Calculated properties

compound	case	method	remark	result
MnP-type NiSi(010) / B (7 atoms/nm²) / MnP-type NiSi(010) stack	listed from the bottom up, close-packed rows parallel	r2SCAN	an idealized interface	Q$_{Bader}$/A of the B -4.2 e/nm²
0.25 ML O(hcp)/Ru(0001)-(2×2)	surface Ru atom (bonded to 9 Ru, and to N of the adsorbate; 1.1 Å below the adsorbate-free surface's top heavy atom; one of 2 alike) beside intact adsorbed Mo(NMe2)4, coverage 0.99 per nm²	r2SCAN ΔSCF on r2SCAN+rVV10 geometries	its lab check passed, but had no case like this; partly dissociated, with a bond stretched by over 18%	Fermi-referenced Ru 3d5/2 XPS binding energy calibrated to a single measured peak 279.67 eV; binding energy offset of the ruthenium 3d5/2 photoemission peak from the substrate's own peak -0.32 eV; initial-state contribution to the Ru 3d5/2 core-level shift relative to the substrate peak -0.28 eV; core-hole screening contribution to the Ru 3d5/2 BE shift relative to the substrate signal -0.04 eV